First-principles data

Calculations on the point defect Ge_{C} in 4H-SiC (4H, C(h) site, charge state +2, 2 unpaired electrons) with GGA-PBEsol (remark: its small supercell probably lowers the symmetry; rough, as its electronic state depends on the k-points) yield a shortest Ge–Si interatomic distance of 2.21 Å, a Ge–Si distance to the 2nd nearest Si atom of 2.23 Å, a Ge–Si distance (3rd nearest Si atom) of 2.24 Å and a Ge–Si distance (4th nearest Si atom) of 2.24 Å.